gaseous ZnMe(OEt) (name: ethoxo(methyl)zinc) was studied in ωB97M-V//ωB97X-D3(BJ), where its cation energy change on optimisation from the neutral molecule's geometry equals -0.32 eV.